DFT results

The (1 0 0) surface plane of Pb3Sn2Se2Te3 (space group C2/m, monoclinic) (film thickness 19.1 Å) was studied in r2SCAN meta-GGA, where its ionization energy equals 4.33 eV. The neutral Se vacancy (V_{Se}) (next to 1 Hf and 2 Zr) in a sheet of Hf2ZrS4Se2 (simulation box of 27 atoms) was studied in HSE06 hybrid DFT, where its ionization energy equals 5.05 eV. Within r2SCAN+D3(BJ), the (1 0 0) surface plane of Ca2MgAsSb (space group Cmc2_1, orthorhombic) (film thickness 8.8 Å) is found to have an ionization energy of 3.86 eV. An isolated sheet of ordered MoSe0.5S1.5 was studied in r2SCAN meta-GGA (remark: doubtful), where its ionization energy equals 6.14 eV. The (11-20) surface of Ca3SeC3 (space group P-6m2) (8.1 Å film) was studied in r2SCAN+D3(BJ)-ATM, where its ionization energy equals 3.20 eV. An isolated sheet of NbSeSI2 (space group P-1, triclinic) (1 monolayer) was studied in r2SCAN+rVV10, where its ionization energy equals 5.48 eV. Within DFT (PBEsol), the (11-20) surface plane of ordered Cd0.5Hg0.5S0.5Se0.5 (space group P3m1, trigonal) (film thickness 10.6 Å) is found to have an ionization energy of 5.58 eV. The (0 1 0) surface plane of Ge5Si (space group P2_1/m, monoclinic) (H-terminated 4.0 Å slab) was studied in SCAN, where its ionization energy equals 5.10 eV.